Simulation summary

According to PBEsol, Pt at the Fe position (PtFe) (site 1 of 4) in Fe13Ge3 [Pm-3m] (1 of 26 replaced) has a DOS near EF (about ±0.4 eV) of 0.987 states/eV per atom, a spin polarisation in the vicinity of the Fermi level of -5.72 %, a net spin magnetisation per cell of 47.48 μ_B and a largest local spin magnetic moment μ_spin of 2.475 μ_B. According to r2SCAN, Pd at the Au position (PdAu) in Zr2AuAl2 [C2/m] (with 16.7% palladium) has a DOS near EF (about ±0.4 eV) of 0.586 states/eV per atom. At the v2-sregTM level, Al4Ti3C6 [R-3m] shows a DOS near EF (about ±0.4 eV) of 0.167 states/eV per atom. At the PBEsol level, Sr3Au2Al7 [R-3m] shows a DOS near EF (about ±0.4 eV) of 0.417 states/eV per atom, a polycrystalline shear modulus in the Voigt-Reuss-Hill approximation of 42.77 GPa, an E_VRH of 105.3 GPa, an elastic constant C11 of 112.9 GPa, an elastic constant C12 of 31.21 GPa and an elastic constant C13 of 41.38 GPa. According to PBEsol, the neutral Zr vacancy (VZr) in ZrCuSiP [P4/nmm] (supercell size: 32 atoms) has a DOS near EF (about ±0.4 eV) of 0.274 states/eV per atom. According to BEEF-vdW, MnFe2PtPd2 [P-1] has a DOS near EF (about ±0.4 eV) of 0.750 states/eV per atom, a spin polarisation in the vicinity of the Fermi level of -44.64 % and a largest local spin magnetic moment μ_spin of 3.688 μ_B. According to OFR2, the neutral Al vacancy (VAl) (site 2 of 3) in Ti2Zn3Al3 [Pmmm] (supercell size: 32 atoms) (remark: doubtful: the average over energy may be far from the value at the Fermi level itself, and can even change the other way) has a DOS near EF (about ±0.4 eV) of 0.443 states/eV per atom. According to vdW-DF2, Fe at the Co position (FeCo) (9-fold site) in Y6Co2Zn [Immm] (1 of 8 replaced) has a DOS near EF (about ±0.4 eV) of 1.071 states/eV per atom, a spin polarisation in the vicinity of the Fermi level of -6.20 %, a net spin magnetisation per cell of 1.492 μ_B and a largest local spin magnetic moment μ_spin of 1.589 μ_B. According to rev-vdW-DF2, In at the Mg position (InMg) in Ca4MgAg [P4/mmm] (with 25% indium) has a DOS near EF (about ±0.4 eV) of 0.844 states/eV per atom. At the AM05 level, BaCaCu2Si2 [P-3m1] (remark: doubtful) shows a DOS near EF (about ±0.4 eV) of 0.580 states/eV per atom. At the HSE06 level, the neutral Al vacancy (VAl) in Zr8Al2C3N3 [P-3m1] (supercell size: 48 atoms) shows a DOS near EF (about ±0.4 eV) of 0.280 states/eV per atom. At the MGGAC level, Be substituting for Si in Hf3Si2 [P4/mbm] (1 in 12) shows a DOS near EF (about ±0.4 eV) of 0.623 states/eV per atom. At the r2SCAN level, the neutral Ti vacancy (VTi) (14-fold site) in Ti3WCo2 [P4/mmm] (supercell size: 24 atoms) shows a DOS near EF (about ±0.4 eV) of 0.941 states/eV per atom. According to r2SCAN, the neutral Mo vacancy (VMo) (6-fold site) in Mo9NiSi6 [C2] (supercell size: 32 atoms) has a DOS near EF (about ±0.4 eV) of 0.519 states/eV per atom. At the PBEsol+SOC level, IrAl3 [P6_3/mmc] shows a DOS near EF (about ±0.4 eV) of 0.231 states/eV per atom. According to HISS, ordered Sn0.0625Si0.9375 [P3m1] has a DOS near EF (about ±0.4 eV) of 0.027 states/eV per atom.